Calculated properties

Formula & System & Functional & Remark & Result \\
\hline
Li/Y co-doped rocksalt ZnO with 4.17% Li and 4.17% Y on the cation sites & stress-free, Zn$_{44}$Li$_{2}$Y$_{2}$O$_{48}$ SQS supercell, one configuration & DFT-r2SCAN & not checked against measurements & unit-cell edge length a 4.292 Å \\
Li+P co-substituted GaN in the zinc blende structure (cation site fractions: Li 4.17%, P 4.17%) & stress-free, Ga$_{44}$Li$_{2}$P$_{2}$N$_{48}$ SQS supercell, one configuration & DFT-PBEsol & not checked against measurements & unit-cell edge length a 4.482 Å \\
Sn-alloyed polar Pca2₁ ZrO$_{2}$ with Sn on 6.25% of cation sites & (111) film, ε$_{xx}$ = ε$_{yy}$ = 0%, single SQS cell (Zr$_{30}$Sn$_{2}$O$_{64}$) & r²SCAN+rVV10 & not checked against measurements & unit-cell edge length a 5.279 Å; unit-cell edge b 5.053 Å; cell parameter c 5.080 Å \\
zinc blende ZnO doped with Si on 4.17% of cation sites, charge-compensated by cation vacancies on 4.17% of cation sites & stress-free, Zn$_{44}$Si$_{2}$O$_{48}$ SQS supercell, one configuration & DFT-PBEsol & not checked against measurements & unit-cell edge length a 4.534 Å \\
zinc blende ZnO with Na on 8.33% of the cation sites and Al on 8.33% of the cation sites & stress-free, one quasi-random Zn40Na4Al4O48 cell & DFT-PBEsol & not checked against measurements & unit-cell edge length a 4.559 Å \\
Lu-doped layered hexagonal GaN (33.3% of cation sites, layers held flat) & epitaxial constraint: wurtzite-phase (0001), biaxial strain +2%, single quasirandom configuration, Ga$_{32}$Lu$_{16}$N$_{48}$ & DFT-r2SCAN & not checked against measurements & unit-cell edge length a 3.432 Å; cell parameter c 4.879 Å \\
As-substituted zinc blende Al$_{0.75}$Sc$_{0.25}$N (4.17% of anion sites) & stress-free, Al$_{36}$Sc$_{12}$N$_{46}$As$_{2}$ SQS supercell, one configuration & DFT (LDA) & not checked against measurements & unit-cell edge length a 4.506 Å \\
AlN in the sodium chloride structure with Ca occupying 2.08% of the cation positions and O occupying 2.08% of the anion positions & stress-free, Al$_{47}$CaN$_{47}$O SQS supercell, one configuration & DFT-r2SCAN & not checked against measurements & unit-cell edge length a 4.058 Å \\